Calculated properties

MS1 gives CuHgF$_5$ (C2/m, #12) a magnetic moment of 0.25 Bohr magnetons per atom.

HSE06+D3(BJ) gives LiCuCl$_3$ (Cmc2$_1$, #36) a magnetic moment of 0.20 Bohr magnetons per atom.

HSE06 predicts that V$_2$Nb$_2$O$_7$ (C2/m, #12) has a magnetic moment of 0.55 Bohr magnetons per atom.

rev-vdW-DF2+U+SOC predicts that EuCoZn$_3$ (Pm-3m, #221) has a magnetic moment of 1.41 Bohr magnetons per atom.